{"compound": "barium gadolinium molybdenum oxide (Ba2GdMoO6)", "space_group": "C2/m", "method": "Meep, on r²SCAN+U with the gap of HSE06", "extinction ratio of the wire grid at 248 nm [dB]": 16.4, "transmission of the wire grid at 248 nm [%]": 57}
{"compound": "palladium tin sulfide (PdSnS)", "space_group": "P213", "method": "Meep, on r²SCAN with the gap of HSE06", "extinction ratio of the wire grid at 248 nm [dB]": 25.1, "transmission of the wire grid at 248 nm [%]": 45}
{"compound": "CoO10P2Ti2", "space_group": "P21/c", "method": "Meep, on r²SCAN+U with the gap of HSE06", "extinction ratio of the wire grid at 248 nm [dB]": 9.6, "transmission of the wire grid at 248 nm [%]": 71}
{"compound": "lanthanum palladium hydride (LaPd3H6)", "space_group": "R3", "method": "Meep, on r²SCAN", "extinction ratio of the wire grid at 248 nm [dB]": 30.5, "transmission of the wire grid at 248 nm [%]": 44}
{"compound": "La-Cu-Sn compound La3Cu2Sn2", "space_group": "Immm", "method": "Meep, on r²SCAN+rVV10", "extinction ratio of the wire grid at 248 nm [dB]": 28.7, "transmission of the wire grid at 248 nm [%]": 46}
{"compound": "As8Se3", "space_group": "R-3m", "method": "Meep, on r²SCAN+D4", "extinction ratio of the wire grid at 248 nm [dB]": 24.9, "transmission of the wire grid at 248 nm [%]": 53}
{"compound": "calcium tin telluride (Ca3SnTe4)", "space_group": "R-3m", "method": "Meep, on r²SCAN with the gap of HSE06", "extinction ratio of the wire grid at 248 nm [dB]": 25.9, "transmission of the wire grid at 248 nm [%]": 49}
{"compound": "laitakarite (Bi4Se3)", "space_group": "R-3m", "method": "Meep, on r²SCAN+rVV10", "extinction ratio of the wire grid at 248 nm [dB]": 18.2, "transmission of the wire grid at 248 nm [%]": 49}
{"compound": "Ba-Sn compound Ba2Sn", "space_group": "Pnma", "method": "Meep, on r²SCAN with the gap of HSE06", "extinction ratio of the wire grid at 248 nm [dB]": 13.0, "transmission of the wire grid at 248 nm [%]": 38}
{"compound": "bcc bismuth", "method": "Meep, on r²SCAN", "extinction ratio of the wire grid at 248 nm [dB]": 13.3, "transmission of the wire grid at 248 nm [%]": 46}
{"compound": "Au-In compound AuIn", "space_group": "P63/mmc", "method": "Meep, on r²SCAN", "extinction ratio of the wire grid at 248 nm [dB]": 11.8, "transmission of the wire grid at 248 nm [%]": 36}
{"compound": "rubidium gadolinium tungsten oxide (RbGdW2O8)", "space_group": "C2/c", "method": "Meep, on r²SCAN+U with the gap of HSE06", "extinction ratio of the wire grid at 248 nm [dB]": 0.6, "transmission of the wire grid at 248 nm [%]": 99}